| Formula | Space group | Theory | Average Sc Bader charge [e] | Average Pd Bader charge [e] |
|---|---|---|---|---|
| Sc5Pd2 | Ibam | r²SCAN | 1.30 | -3.26 |